Y4GeSeS2 [P2/m] by r2SCAN => reflectance dip wavelength 700 nm, reflectivity at the dip wavelength 24 %